Formula, Space group, Case, Functional, Remark, net magnetization [μ_B/atom]
trigonal Mn₂NBr, P3m1, in the Co₂NBr lattice, DFT-PBEsol, -, 0.66
CsCl-type CoHf, -, -, DFT-PBEsol, not the ground state; doubtful, 0.33
rhombohedral Ca₆Mn₃FeO₁₂, R32, -, DFT-r2SCAN, -, 0.23
trigonal MnPtSe₂, P3̄m1, in the MnPtTe₂ lattice, DFT-PBE, -, 0.00